When the precursor complex for gas-phase formation of V(NH2)(OH)Cl3 by addition of VOCl3 and NH3 (in the singlet electronic state) is calculated with PBE0-D3(BJ)//ωB97X-D3(BJ) (remark: not checked against measurements), the enthalpy at 298 K relative to the separated reactants is -58.6 kJ/mol.
We ran PBE0-D3(BJ)//ωB97X-D3(BJ) on the product complex of the gas-phase ligand exchange BBr3 + AlH3 → BHBr2 + AlH2Br (singlet) (remark: not checked against measurements) and found that its enthalpy at 298 K relative to the separated reactants is -226.3 kJ/mol.
When the reactant complex of the gas-phase insertion Si2H6 + SiH2 → Si3H8 (singlet) is calculated with PW6B95-D3(BJ)//ωB97X-D3(BJ) (remark: not checked against measurements), the enthalpy at 298 K relative to the separated reactants is -68.0 kJ/mol.
We ran r2SCAN-D4//ωB97X-D3(BJ) on the reactant complex of the gas-phase reaction CoCp(CO) + Si(NH2)4 → CoH(NHSi(NH2)3)Cp(CO) (triplet; second reactant: a molecular model of an amino group; surface modeled: silicon nitride) (remark: not checked against measurements) and found that its enthalpy at 298 K relative to the separated reactants is -63.4 kJ/mol.